Simulation summary

Calculations on trigonal Cd3S2Se (P3m1, #156) with HSE06@PBE yield a calculated band gap of 1.53 eV. With PBE0@PBE, we obtain for GaP (R-3m) a calculated smallest direct gap of 2.560 eV. When GaP (F-43m) is measured, the smallest direct gap is 2.78 eV (298 K, at zone centre). With PBE+U, we obtain for Cs2CoC2O6 (Fdd2) a lattice constant a of 12.45 Å, a lattice constant b of 18.21 Å and a lattice constant c of 7.327 Å. With PBE, we obtain for orthorhombic NiSi2Zr (Pmn2_1, #31) (uniaxial strain ∥ [001]: +3%) a lattice constant a of 3.854 Å, a lattice constant b of 5.655 Å, a lattice constant c of 5.385 Å, a density of 5.832 g/cm³, a mean distance to the nearest neighbour of 2.454 Å and a shortest distance from Ni to its first shell of neighbours of 2.348 Å. Calculations on hexagonal Al3N8Nb3 (P-6, #174) (15 GPa) with LDA yield a lattice constant a of 7.909 Å, a lattice constant c of 3.182 Å, a density of 4.544 g/cm³ and a mean distance to the nearest neighbour of 1.818 Å. Calculations on tetragonal BiMg2Rb2Sb (P4mm, #99) (uniaxial strain ∥ [001]: +2%) with PET-MAD-S 1.6 (machine-learned potential) yield a volume of 35.1 Å³/atom. Calculations on tetragonal Al2Co3Mn3 (P-4m2, #115) with PBEsol yield a volume of 11.5 Å³/atom. With PBE, we obtain for trigonal Al3Pt2 (P-3m1, #164) (remark: without LO-TO splitting) a highest zone-center phonon frequency of 344 cm-1.